| Compound | Space group | System | Theory | First inflection of the Ni K edge with a whole hole [eV] | First peak of the Ni K edge with a whole hole [eV] | Cross-section at the first peak of the Ni K edge with a whole hole [Mb] | Tallest peak of the Ni K edge with a whole hole [eV] |
|---|---|---|---|---|---|---|---|
| Hf5NiSn3 | P63/mcm | element: Ni, hole: whole | r2SCAN, with a whole hole | 8340.4 | 8341.4 | 0.0147 | 8360.8 |